tetragonal intermetallic MnFe₉CoPt (space group P4mm, #99) by PBEsol -> density of states within about 0.4 eV of the Fermi level 1.022 states/eV per atom, spin polarisation near the Fermi level 3.42 %, largest spin moment on one atom 2.626 μB
rhombohedral magnesium cadmium platinum silicide MgCdPt₃Si (space group R3m, #160) by PET-OMAD-S (machine-learned potential) (remark: without LO-TO splitting) -> top optical phonon 358 cm⁻¹
orthorhombic intermetallic LaFeCo (space group Imma, #74) by PBEsol (remark: doubtful: it relaxed to a cell whose proportions differ from the given one's by over 8%) -> volume 15.8 Å³ per atom
rhombohedral potassium cadmium tin iodide K₂CdSnI₆ (space group R3, #146), (0001) in-plane biaxial strain of +1% by r2SCAN -> volume 43.1 Å³ per atom
cubic intermetallic MoAg (space group Pm3̄m, #221) by HSE06 (remark: doubtful: it includes the strain energy of another functional's geometry) -> energy of formation 1.18 eV per atom
orthorhombic barium strontium vanadium oxide Ba₃SrV₂O₈ (space group Amm2, #38) by PBEsol -> energy of formation -2.83 eV per atom
tetragonal intermetallic Mn₄CoAl₅ (space group P4/mmm, #123) by PET-OMat-S (machine-learned potential) -> volume 12.9 Å³ per atom
LaPdAl (space group Pnma), on the lattice of GdPdAl by PBEsol+SOC -> density of states within about 0.4 eV of the Fermi level 0.497 states/eV per atom
YInSe3 (space group R3m) by SG4 -> computed band gap 0.63 eV
orthorhombic hafnium magnesium silicide Hf₂MgSi₂ (space group Immm, #71) by PBEsol -> density of states within about 0.2 eV of the Fermi level 0.297 states/eV per atom
beta-cobalt by LDA -> net moment 1.52 μB per atom [experimental value: saturation moment per atom 1.7 μB (close-packed cubic)]
ZrS2O6 (space group P-3m1) by optPBE-vdW -> volume 15.3 Å³ per atom